First-principles data

Formula  Symmetry  Method  Energy relative to the Pmc21 order [meV/atom]
Hg2SSe  Pmn21  PET-OMat-S+D3(BJ) (machine-learned potential)  1.247